First-principles data

compound & symmetry & case & theory & remark & total spin moment per cell [μB] & max. atomic spin moment m_s [μB] \\
\hline
tin silicide Sn5Si7 & Pmm2 & Si-site Co (site 3 of 7), substituted fraction x = 1/14 & DFT (r2SCAN) & doubtful & 0.375 & 0.649 \\